Simulation summary

r²SCAN+D3(BJ) predicts that the point defect Ge(Bi) (site 3 of 4) in BiBr in P-1, No. 2 (1 out of 16) has a lattice parameter a of 4.238 Å, a b-axis lattice constant of 7.076 Å, a lattice parameter c of 19.57 Å, an average nearest-neighbor distance at the 3-coordinate dopant site of 2.758 Å and a volume change per atom of -0.447 %.

DFT (r2SCAN) gives Nb substituting for Sc in Sc2Zn3In3 in Pmmm (1 in 8) a lattice parameter a of 4.235 Å, a b-axis lattice constant of 4.258 Å, a lattice parameter c of 8.446 Å, an average nearest-neighbor distance at the 12-coordinate dopant site of 2.962 Å and a volume change per atom of -1.364 %.

r²SCAN+D3(BJ) gives PtSTe in Pm, No. 6 a lattice parameter a of 6.555 Å, a b-axis lattice constant of 3.786 Å and a lattice parameter c of 10.57 Å.

hybrid DFT (HSE06) gives Mg2CdS2Se in Cmc2_1, No. 36 a lattice parameter a of 12.43 Å, a b-axis lattice constant of 7.145 Å and a lattice parameter c of 6.671 Å.

hybrid DFT (HSE06) predicts that Ti2VO6 in Pnnm, No. 58 has a lattice parameter a of 4.670 Å, a b-axis lattice constant of 4.943 Å, a lattice parameter c of 8.356 Å, a crystallographic density Dx of 4.179 g/cm^3, a mean nearest-neighbour (NN) spacing of 1.844 Å and a minimum interatomic distance of 1.798 Å.

DFT (r2SCAN) predicts that the point defect S(Sb) in In4N2PSb in Amm2, No. 38 (1 out of 4) has a lattice parameter a of 3.928 Å, a b-axis lattice constant of 7.894 Å, a lattice parameter c of 11.16 Å, an average nearest-neighbor distance at the 4-coordinate dopant site of 2.567 Å and a volume change per atom of -2.043 %.

DFT (r2SCAN) predicts that the point defect Co(Al) (11-fold site) in epsilon-Fe5Al8 (1 out of 16) has a lattice parameter a of 8.769 Å, an average nearest-neighbor distance at the 11-coordinate dopant site of 2.581 Å and a volume change per atom of -0.234 %.

DFT (r2SCAN) gives La2Ir3AgSb4 in P-4m2, No. 115 a lattice parameter a of 4.635 Å and a lattice parameter c of 10.50 Å.

DFT (r2SCAN) gives the point defect Se(Al) in delafossite CuAlO2 in R-3m, No. 166 (1 out of 7) a lattice parameter a of 2.930 Å, a lattice parameter c of 16.89 Å, an average nearest-neighbor distance at the 6-coordinate dopant site of 2.156 Å and a volume change per atom of 5.713 %.

DFT (PBEsol) predicts that CsKCd2Sb2 in C2/m, No. 12 has a lattice parameter a of 8.316 Å, a b-axis lattice constant of 4.818 Å, a lattice parameter c of 10.89 Å, a crystallographic density Dx of 4.875 g/cm^3, a mean nearest-neighbour (NN) spacing of 3.136 Å and a mean interatomic distance between potassium and its 12 nearest neighbouring atoms of 3.741 Å.

DFT (r2SCAN) predicts that TaFeB4 in P6/mmm, No. 191 has a lattice parameter a of 3.080 Å, a lattice parameter c of 5.866 Å, a crystallographic density Dx of 9.645 g/cm^3, a mean nearest-neighbour (NN) spacing of 1.955 Å and a minimum interatomic distance of 1.779 Å.

DFT (r2SCAN) predicts that HfPdIn2 in P4/mmm has a lattice parameter a of 3.191 Å and a lattice parameter c of 7.613 Å.

DFT (r2SCAN) gives a substitutional vanadium impurity at the Nb site in Hf4NbC4 in I4/m, No. 87 (1 out of 4) a lattice parameter a of 7.231 Å, a lattice parameter c of 4.637 Å, an average nearest-neighbor distance at the 4-coordinate dopant site of 2.221 Å and a volume change per atom of -0.615 %.

DFT (r2SCAN) predicts that the point defect Sb(Ta) (site 1 of 2) in TaIr in Pmma, No. 51 (1 out of 12) has a lattice parameter a of 13.79 Å, a b-axis lattice constant of 2.864 Å, a lattice parameter c of 4.848 Å, an average nearest-neighbor distance at the 12-coordinate dopant site of 2.848 Å and a volume change per atom of 0.580 %.

DFT (r2SCAN) gives VNi7 in P-6m2, No. 187 a lattice parameter a of 4.949 Å and a lattice parameter c of 4.008 Å.

DFT (PBEsol) gives the point defect K(Ba) in Ba2NdCu2NbO8 in P4/mmm, No. 123 (1 out of 4) a lattice parameter a of 3.921 Å, a lattice parameter c of 11.66 Å, an average nearest-neighbor distance at the 12-coordinate dopant site of 2.922 Å and a volume change per atom of -1.666 %.

DFT (r2SCAN) predicts that the point defect Ni(Cu) in Au4CuSn3 in P-6m2, No. 187 (1 out of 4) has a lattice parameter a of 4.165 Å, a lattice parameter c of 11.40 Å, an average nearest-neighbor distance at the 6-coordinate dopant site of 2.705 Å and a volume change per atom of -0.356 %.

Experiment gives CrSi (P213) a density of 5.43 g/cm³ (pycnometry). DFT (r2SCAN) predicts that CrSi in P4/nmm, No. 129 has a lattice parameter a of 3.006 Å, a lattice parameter c of 5.119 Å, a crystallographic density Dx of 5.750 g/cm^3, a mean nearest-neighbour (NN) spacing of 2.423 Å and a minimum interatomic distance of 2.423 Å.

DFT (r2SCAN) gives SrPd3CuB in P6/mmm, No. 191 a lattice parameter a of 5.565 Å and a lattice parameter c of 7.182 Å.

DFT (r2SCAN) gives Ca3InO in Pm-3m, No. 221 a lattice parameter a of 4.863 Å.

DFT (r2SCAN) gives the point defect P(N) (next to 1 Hf and 5 Ti) in HfZr2Ti5N4 in Pmm2, No. 25 (1 out of 12) a lattice parameter a of 3.171 Å, a b-axis lattice constant of 7.409 Å, a lattice parameter c of 7.223 Å, an average nearest-neighbor distance at the 6-coordinate dopant site of 2.353 Å and a volume change per atom of 2.959 %.

DFT (r2SCAN) gives the point defect S(Br) (5-fold site) in K2NiBr5 in I4mm, No. 107 (1 out of 20) a lattice parameter a of 7.506 Å, a lattice parameter c of 9.239 Å, a d_avg (doped site to nearest atom) of 2.209 Å and a volume change per atom of 0.745 %.

In experiments on Al (Fm-3m), a = 4.05 Å (fcc, 298 K, X-ray diffraction). DFT (r2SCAN) predicts that Al in Fm-3m, No. 225 has a lattice parameter a of 3.994 Å.

DFT (r2SCAN) predicts that the point defect S(O) in LuScO2 in R-3m, No. 166 (12.5% S substitution) has a lattice parameter a of 3.514 Å, a lattice parameter c of 19.04 Å, an average nearest-neighbor distance at the 4-coordinate dopant site of 2.444 Å and a volume change per atom of 6.995 %.

DFT (r2SCAN) predicts that the point defect Sb(Cr) in CrPt5P in P4/mmm, No. 123 (1 out of 4) has a lattice parameter a of 3.924 Å, a lattice parameter c of 6.970 Å, an average nearest-neighbor distance at the 12-coordinate dopant site of 2.847 Å and a volume change per atom of 1.692 %.

DFT (r2SCAN) gives Ag substituting for Cu in Ti3Cu2Al in P4/mmm (1 in 8) a lattice parameter a of 2.808 Å, a lattice parameter c of 11.37 Å, an average nearest-neighbor distance at the 12-coordinate dopant site of 2.780 Å and a volume change per atom of 1.660 %.

r²SCAN+D3(BJ) gives Ga8Se5S3 in P3m1, No. 156 a lattice parameter a of 3.690 Å and a lattice parameter c of 31.77 Å.

DFT (r2SCAN) gives GaAlNP in P3m1, No. 156 a lattice parameter a of 3.514 Å and a lattice parameter c of 5.799 Å.

DFT (r2SCAN) predicts that the point defect Mn(V) in VW2 in I4/mmm, No. 139 (1 out of 9) has a lattice parameter a of 3.101 Å, a lattice parameter c of 9.270 Å, an average nearest-neighbor distance at the 8-coordinate dopant site of 2.650 Å and a volume change per atom of -0.396 %.

DFT (r2SCAN) predicts that the point defect Cl(O) (next to 1 Hf and 2 Sn) in HfSn2GeO8 in P-4m2, No. 115 (1 out of 16) has a lattice parameter a of 3.937 Å, a lattice parameter c of 10.50 Å, an average nearest-neighbor distance at the 3-coordinate dopant site of 2.556 Å and a volume change per atom of 4.530 %.

DFT (r2SCAN) gives Pb4SnSeTe4 in I4mm, No. 107 a lattice parameter a of 4.557 Å and a lattice parameter c of 32.42 Å.

DFT (PBEsol) predicts that the point defect In(Sn) in Pb5Sn2Se7 in P-1, No. 2 (1 out of 4) has a lattice parameter a of 6.045 Å, a b-axis lattice constant of 7.418 Å, a lattice parameter c of 9.579 Å, an average nearest-neighbor distance at the 6-coordinate dopant site of 2.973 Å and a volume change per atom of -0.109 %.